PBEsol run on orthorhombic LiGaSSe (Pmn2₁, no. 31), As_Se, with 25% arsenic finished: lattice constant a = 3.723 angstrom, lattice parameter b = 8.420 angstrom, unit-cell edge length c = 5.533 angstrom, ⟨d⟩ from the doped site to its 4 NNs = 2.507 angstrom, relative variation of the volume per atom = -0.120 %
PBEsol run on indium monotelluride (InTe), 2D sheet finished: lattice constant a = 4.288 angstrom, lattice parameter b = 6.041 angstrom, avg. NN distance rNN = 2.810 angstrom, thickness between the outermost atoms = 3.728 angstrom, average distance between Te and its 3 nearest neighbours = 2.862 angstrom
PBE+D3(BJ) run on beta-magnesium chloride (P3̄m1, no. 164), Ga_Mg, 1 of 9 replaced finished: lattice constant a = 3.633 angstrom, unit-cell edge length c = 5.839 angstrom, ⟨d⟩ from the doped site to its 6 NNs = 2.592 angstrom, relative variation of the volume per atom = 1.145 %
PBEsol run on trigonal aluminum antimonide (AlSb) (P3m1, no. 156), Zn_Al, 1 of 18 replaced finished: lattice constant a = 4.343 angstrom, unit-cell edge length c = 7.148 angstrom, ⟨d⟩ from the doped site to its 4 NNs = 2.616 angstrom, relative variation of the volume per atom = -0.454 %